Crystal & Symmetry & Case & Method & Remark & Result \\
\hline
PdHgP₄ & Pc & - & DFT (r2SCAN) & - & hole effective mass (harmonic mean over directions) 0.756 m₀ \\
YGaAl₂N₄ & P4̄2m & applied [110]–[001] shear of +3.6% & TPSS & - & hole effective mass (harmonic mean over directions) 1.596 m₀ \\
AlNbO4 & P-4m2 & at 20 GPa & DFT (PBEsol) & doubtful & hole effective mass (harmonic mean over directions) 1.145 m₀ \\
MnI₂ & C2/m & under uniaxial strain of +3.6% in the [010] direction & DFT (LDA) & doubtful & hole effective mass (harmonic mean over directions) 1.045 m₀ \\
Cd6HgSeTe6 & Cm & - & MS2 & - & hole effective mass (harmonic mean over directions) 0.149 m₀ \\
AgSbOS & P3m1 & - & DFT (PBEsol) & - & hole effective mass (harmonic mean over directions) 0.766 m₀ \\
cubic perovskite SrZrO₃ & - & under an applied pressure of 2.5 GPa & DFT (PBE) & doubtful & hole effective mass (harmonic mean over directions) 1.277 m₀ \\
rhombohedral Al4C3 & R-3m & -0.8% biaxial strain in the (0001) plane & DFT (PBE) & - & hole effective mass (harmonic mean over directions) 0.733 m₀; E_strained − E_unstrained 2.013 meV per atom; mean in-plane stress (negative in compression) -3.477 GPa \\
K₂TaNbO₆ & R3m & -2.25% (0001) biaxial strain & DFT (LDA) & doubtful & hole effective mass (harmonic mean over directions) 1.385 m₀ \\
AlB2N2P & Cm & - & mBJ & - & hole effective mass (harmonic mean over directions) 1.348 m₀ \\
SrCaSn₂O₆ & Fm3̄m & - & PBE+D3 & - & hole effective mass (harmonic mean over directions) 1.054 m₀ \\
CaCdZn₂O₄ & Amm2 & -1.5% (010) biaxial strain & DFT (PBEsol) & - & hole effective mass (harmonic mean over directions) 0.613 m₀; E_strained − E_unstrained 3.827 meV per atom; mean in-plane stress (negative in compression) -2.512 GPa \\